Calculated properties

Within r2SCAN+rVV10, a free-standing (100) slab of monoclinic (P21/c) Hf0.5Zr0.5O2 with 6 cation layers (layer-by-layer Hf/Zr alternation, 2 O per surface exchanged for F (2 F per O) in a 27 Å² cell) (remark: not checked against measurements) is found to have a γ_surf (mean of both faces, relative to the crystal and free HF and H2O at 0 K) of -0.86 J/m^2, a total energy referenced to the monoclinic (P21/c) bulk crystal and isolated HF and H2O at T = 0 K of -245.1 meV per cation, an oxygen-to-fluorine substitution energy of the bare film per O replaced by 2 F (reactant HF, byproduct H2O, negative if favorable) of -2.503 eV, an absolute electrostatic potential energy difference between the vacuum regions on either side of the slab of 0.00 eV and an ionisation potential shift relative to the clean slab (measured from the bulk valence band maximum, averaged over the two faces) of -0.19 eV.
a free-standing (010) film of 6 cation layers cut from monoclinic (P21/c) ZrO2 (with 3 H2O taken up on each face per 27 Å² cell) was studied in LDA on r2SCAN+rVV10 geometries (remark: the same calculation in r2SCAN+rVV10 missed its lab check), where its γ_surf (mean of both faces, relative to the crystal and free H2O at 0 K) equals -1.06 J/m^2 and its binding energy per adsorbed H2O relative to the pristine film (negative for favorable binding) equals -1.474 eV.
a free-standing (110) film of 8 cation layers cut from polar orthorhombic (Pca21) HfO2 (polar axis c, with 1 × (O added as a peroxide) on each face per 36 Å² cell) was studied in r2SCAN on r2SCAN+rVV10 geometries (remark: not checked against measurements), where its γ_surf (mean of both faces, relative to the crystal and free O2 at 0 K) equals 1.84 J/m^2, its E − E_ref (ref.: bulk monoclinic P21/c with isolated O2 at 0 K) equals 586.1 meV per cation, its E(parent bulk) − E(monoclinic P21/c bulk) equals 61.7 meV per cation, its surface peroxide formation energy E_f per extra O atom (bare slab reference, O2 reservoir, negative if favorable) equals 0.045 eV and its absolute electrostatic potential energy difference between the vacuum regions on either side of the slab equals 1.84 eV.